Simulation summary

crystal, space group, case, measured, functional, remark, work function [eV]
Ti3TaGa2C2, P3m1, "(11-20) surface, 7.6 Å film", -, r2SCAN+SOC, -, 3.28
rhombohedral Cu2 Ni1 Sr1 (112̄0) surface, "R3̄m, No. 166", 4.1 Å film, -, r2SCAN meta-GGA, -, 3.74
orthorhombic Ag1 W7 (010) surface, "Cmmm, No. 65", 6.6 Å film, -, HSE06 hybrid DFT, -, 4.86
As1 Si1 Te2 Ti2, -, "neutral Te vacancy (VTe) in a sheet, 24-atom cell", -, r2SCAN meta-GGA, doubtful, 4.63
FePdSb4, P21/c, "(010) surface, 12.7 Å film", -, TASK, -, 4.08
rhombohedral Au6 Cu7 (101̄1) surface, "R3̄m, No. 166", 12.6 Å film, -, DFT (PBEsol), -, 4.83
orthorhombic Co2 La1 Zn5 (010) surface, "Immm, No. 71", 10.8 Å film, -, HSE06 hybrid DFT, -, 3.83
rhombohedral Ga8 Mg1 Pd6 (0001) surface, "R3̄, No. 148", 10.3 Å film, -, rev-vdW-DF2, -, 4.50
beta-USi2, P6/mmm, "(11-20) surface, 6.0 Å film", USi2 (phase not stated): work function = 3 eV (thermionic emission), DFT-LDA, -, 4.07
monoclinic La2 Ni3 Si2 (100) surface, "C2/m, No. 12", 9.5 Å film, -, r2SCAN meta-GGA, -, 2.34
hexagonal Mg3 Pd1 (112̄0) surface, "P6₃/mmc, No. 194", 9.2 Å film, -, DFT (PBEsol), -, 3.86
Mg4NiCu, P4/mcc, "(101) surface, 4.0 Å film", -, r2SCAN+rVV10, -, 3.53
tetragonal Ba1 In2 Y1 (110) surface, "P4/mmm, No. 123", 11.0 Å film, -, HSE06 hybrid DFT, -, 3.08
MgHfNiCu, F-43m, "(110) surface, 8.8 Å film", -, SG4, -, 3.83
tetragonal Pb1 Te3 (100) surface, "P4/nmm, No. 129", 8.9 Å film, -, HSE12, -, 4.65
hexagonal C1 Ir1 V2 (112̄0) surface, "P6₃/mmc, No. 194", 5.6 Å film, -, DFT (PBEsol), -, 4.33